Computed values

| compound | symmetry | case | functional | result |
|---|---|---|---|---|
| ScAl2 | Fd-3m | on the lattice of YAl2 | LDA | density of states N(E) averaged over approximately EF ± 0.2 eV 0.639 states/eV per atom |
| Ti2TaBa3O9 | P4/mmm | (001) plane strained biaxially by -2% | MACE-MPA-0 (machine-learned potential) | E_strained − E_unstrained 10.77 meV/atom; ⟨σ∥⟩ (tension positive) -6.535 GPa |